Computed values

| Formula | Case | Method | Remark | Result |
|---|---|---|---|---|
| perovskite BaZrO3 with 1 Na for Ba and 1 F for O in 8 formula units | lowest arrangement found, stress-free, space group Amm2, pseudocubic axes a ≤ b ≤ c, single domain at 0 K and fixed strain | DFT (PBEsol) | the same calculation in r2SCAN+rVV10 missed its lab check; a very soft mode makes the permittivity uncertain along one axis; the cell is polar, so this may be a frozen ferroelectric's response; its symmetry isn't settled | average total (electronic + ionic) dielectric constant 105; static k-value in the a direction 128; static ε$_{r}$ along b 128; static ε$_{r}$ along c 58.6 |
| tetragonal (P42/nmc) Hf$_{0.5}$Zr$_{0.5}$O$_{2}$ co-doped with La on 6.25% and Y on 6.25% of the cation sites, with compensating vacancies on 3.12% of the O sites | fully relaxed, single Hf$_{14}$Zr$_{14}$La$_{2}$Y$_{2}$O$_{62}$ SQS | r2SCAN meta-GGA | the same calculation in r2SCAN+rVV10 missed its lab check; the tetragonal cell is distorted, and is tetragonal only on average | mean strain-clamped static permittivity, electronic plus ionic 40.3; ε$_{min}$^S (static, smallest principal value) 25.4; second-largest principal static permittivity at constant strain 42.6; highest principal static relative permittivity at constant strain 52.9 |
| P42/nmc tetragonal ZrO$_{2}$:(Sc,H), Sc on 3.12% of cation sites, H on 1.56% of anion sites | fully relaxed, single Zr$_{31}$ScO$_{63}$H SQS | DFT (PBEsol) | the same calculation in r2SCAN+rVV10 missed its lab check | mean strain-clamped static permittivity, electronic plus ionic 50.0; ε$_{min}$^S (static, smallest principal value) 19.9; second-largest principal static permittivity at constant strain 63.4; highest principal static relative permittivity at constant strain 66.7 |
| O-deficient, Ag-doped monoclinic HfO$_{2}$ (P21/c), 6.25% of cation sites holding Ag and 4.69% of O sites empty for charge neutrality | fully relaxed, single Hf$_{30}$Ag$_{2}$O$_{61}$ SQS | DFT (PBEsol) | - | mean strain-clamped static permittivity, electronic plus ionic 17.6; ε$_{min}$^S (static, smallest principal value) 15.1; second-largest principal static permittivity at constant strain 18.4; highest principal static relative permittivity at constant strain 19.3 |